Computed values

crystal & space group & system & theory & minimum optical phonon frequency ω_min at the Γ point (imaginary modes negative) [1/cm] \\
\hline
tetragonal In2GaPSb2 & I-4m2 & -1% uniaxial strain parallel to [001] & PET-OMAD-S (machine-learned potential) & 45.27 \\
rhombohedral ordered Cd0.5Zn0.5O & R3m & external pressure of 8 GPa & PET-OMat-S (machine-learned potential) & 50.38 \\
hexagonal boron nitride (BN) & P-6m2 & (0001)-plane biaxial strain: -2.4%, cell clamped out of plane & rev-vdW-DF2 & 48.91 \\
zinc-blende gallium arsenide & - & -2% equibiaxial strain in (001) & MACE-MPA-0 (machine-learned potential) & 251.4 \\